Computed values

We ran transition-state theory on r²SCAN+rVV10 on the reaction [C6H13BO2]* + Ru(tmm)(CO)3 → [C6H13BO2]Ru(tmm)(CO)2* + CO (Ru(tmm)(CO)3 = tricarbonyl(trimethylenemethane)ruthenium) at a full inhibitor layer of pinacolborane (bound by HBpin → HBpin*; 2.2 per nm²) on clean TiN(100) (1.78 nm² cell, gas at 10 Pa) (remark: not checked against measurements; a structure isn't fully relaxed; from a constrained structure, not a true saddle; other bonds change too; with estimated vibrations) and found that its log10 of the prefactor of the reaction from the adsorbed state in s⁻¹ (250 °C) is 11.3 and its log10 of the rate constant of the reaction from the adsorbed state in s⁻¹ (250 °C) is -25.1.
When the reaction C6H6O3P* + H* → C6H6 + HO3P* at a full inhibitor layer of phenylphosphonic acid (bound by PhPO3H2 + OH* → PC6H5O3* + H* + H2O; 3.3 per nm²) on a-HfO$_{2}$ with an OH site density of 6.7 sites/nm² (1.19 nm² cell) is calculated with ωB97M-V//r²SCAN+rVV10 (remark: r2SCAN+rVV10 missed its lab check on layers' densities and losses; one patch of a glass that a learned potential made), the activation barrier is 2.71 eV.
When bis(ethylcyclopentadienyl)ruthenium adsorbed on a full inhibitor layer of (dimethylamino)dimethyl(octyl)silane (bound by SiMe2(nOct)(NMe2) + H* → SiC10H23* + C2H7N; 2.8 per nm²) on amorphous SiO2 with 4.1 OH per nm² (1.45 nm² cell) is calculated with optB88-vdW//r²SCAN+rVV10 (remark: not checked against measurements; one patch of a glass that a learned potential made; the slab has a lower form), the molecular adsorption energy (negative if bound) is -1.43 eV.
When MoOCl4 adsorbed on Ru(0001) at full monolayer H* coverage on fcc sites (1.01 nm² cell, gas at 10 Pa) is calculated with transition-state theory on optB88-vdW//r²SCAN+rVV10 (remark: not checked against measurements; another reaction may be faster; crowded by its periodic images; the adsorbed molecule is an ion), the log10 of the equilibrium fractional coverage by the intact molecule, ignoring reactions (250 °C) is -3.8.